First-principles data

Task: estimate the optB88-vdW//rev-vdW-DF2 result for Al(CH3)F* → Al(CH3)* + F* on Mo(111) (remark: this method puts whole depositions too far uphill).
Answer: reaction energy (each species adsorbed separately) 0.39 eV

Task: estimate the optB88-vdW//r2SCAN+rVV10 result for the reaction [C2H5O]* + Mo(CO)6 → [C2H5O]Mo(CO)5* + CO at a full inhibitor layer of ethanol (bound by EtOH → C2H5O* + ½ H2; 6.7 per nm²), less one molecule per cell, on bare W(110) (1.48 nm² cell) (remark: not checked against measurements; from a constrained structure, not a true saddle; the reference layer relaxed to a lower form).
Answer: transition-state energy (relative to the separated reactants) 3.73 eV and activation barrier (from the adsorbed state) 4.14 eV

Task: estimate the DD-RSH-CAM result for a C substitutional on Hf (C_Hf) in ordered Hf0.5Zr0.5O2 in P21 (ordered phase of the alloy) (remark: a charge may not be stable; the carriers may be the host's own).
Answer: transition level above valence band (+4/+3) 1.28 eV, transition level below conduction band (+4/+3) 5.46 eV, transition level above valence band (+3/+2) 1.49 eV, transition level below conduction band (+3/+2) 5.25 eV, transition level above valence band (+2/+1) 1.63 eV and transition level below conduction band (+2/+1) 5.11 eV

Task: estimate the ωB97M-V//ωB97X-D3(BJ) result for gaseous Ga(NCO)3 (name: tris(isocyanato)gallium).
Answer: Ga 4s share of the extra electron's orbital in the relaxed anion 36 %, Ga 4p share of the extra electron's orbital in the relaxed anion 31 %, N 2p share of the extra electron's orbital in the relaxed anion 12 %, O 2p share of the extra electron's orbital in the relaxed anion 7 %, C 2p share of the extra electron's orbital in the relaxed anion 5 % and share of the extra electron's orbital in the relaxed anion that lies outside the free atoms' occupied shells 5 %

Q: What does ωB97M-V//ωB97X-D3(BJ) give for the reactant complex (RC) of the protolysis CuCl(g) + HI(g) → CuI(g) + HCl(g) (spin singlet) (remark: not checked against measurements)?
A: The enthalpy at 298 K relative to the separated reactants is -89.3 kJ/mol.

Q: What does r2SCAN+rVV10 give for an O atom (in C3H9AlNO; bonded to C and Al; accepting 2 H bonds from N) of the adsorbed product of the step N-AlMe(OiPr)* + NH3 → N-Al(NH2)(OiPr)* + CH4 (earlier: AlMe2(OiPr) monomer binds at N-H and loses Me as CH4) on AlN(10-10) with 1 ML of NH2 on Al and 1 ML of H on N (1 ML = one per top-layer atom of that element) (θ = 1.08 nm⁻²) (remark: the product may have lower forms)?
A: The bond length O-C is 1.41 Å, the bond length O-Al is 1.76 Å, the shortest hydrogen-bond length from H to its acceptor (accepted from N) is 2.11 Å and the height above the adsorbate-free surface's top heavy atom is 0.8 Å.

Task: estimate the PBEsol ΔSCF on r2SCAN+rVV10 geometries result for a surface Ru atom (bonded to O and 9 Ru, and to C of the adsorbate; 1.0 Å below the adsorbate-free surface's top heavy atom; one of 2 alike) beside reacted AlMe3 (split into C2H6Al (on O and Ru) and CH3 (on Ru)) on (2×2)-O_hcp/Ru(0001) at θ_O = 0.25 (θ = 0.99 nm⁻²) (remark: its lab check passed, but had no case like this; other products may be lower).
Answer: core-level Ru 3d5/2 binding energy (from the Fermi level, calibrated to one measured line) 280.10 eV and core-level Ru 3d5/2 binding-energy shift (relative to the substrate's own line) 0.10 eV

Q: What does r2SCAN on r2SCAN+rVV10 geometries give for a surface Si atom (bonded to 2 Si and 3 Ti, and to O of the adsorbate; 0.1 Å above the adsorbate-free surface's top heavy atom) beside adsorbed atomic O on clean C54-TiSi2(001) (θ = 0.64 nm⁻²) (remark: the thin slab distorts; the surface is metastable, as it has a lower form)?
A: The Bader charge of Si (ground state) is 0.42 e and the Bader charge of Si (with the core hole, counting its charge) is -0.05 e.

Q: What does r2SCAN+rVV10 give for the reaction Cl* + H* → HCl(g) (recombinative desorption) at neighbouring atoms of two dimers in one row (Si-Cl and Si-H) on otherwise clean Si(001)-2×1 in which the first atom's dimer partner is one Ga atom (cell cross-section 2.36 nm² parallel to the surface)?
A: The Cl-H distance at the transition state (a bond that the reaction forms) is 1.41 Å, the Si-H distance at the transition state (a bond that the reaction breaks) is 2.05 Å, the Si-Cl distance at the transition state (a bond that the reaction breaks) is 2.86 Å and the lower bound on the transition state's imaginary frequency is 182 cm-1.

Task: estimate the PBEsol result for TaN in P-6m2 (structure type WC, shear plane (0001), shear direction [1-100], constant 8 GPa confining pressure, otherwise relaxed, stress and strain zeroed after hydrostatic loading) (remark: not checked against measurements).
Answer: ideal shear strength (first peak of the true stress) 31.4 GPa and engineering shear strain at the peak stress 15.7 %

Q: What does HSE06 give for a Co substitutional on Ga (Co_Ga) in InGaZnO4 in P2/m (chemically ordered cations, lowest-energy relaxed structure in each charge state) (remark: not checked against measurements)?
A: The relaxation volume (charge -1, Fermi level at the valence band top) is 2.0 Å³ and the relaxation volume (charge -1, Fermi level at the conduction band bottom) is -1.7 Å³.

Q: What does binary-encounter-Bethe (BEB) theory on Hartree-Fock orbitals with an ωB97M-V threshold give for gaseous InF2(NH2) (name: amidodifluoroindium) (remark: not checked against measurements)?
A: The total electron-impact ionization cross section at 100 eV is 7.77 Å², the total electron-impact ionization cross section at 200 eV is 7.03 Å², the total electron-impact ionization cross section at 500 eV is 4.63 Å² and the total electron-impact ionization cross section at 1000 eV is 2.95 Å².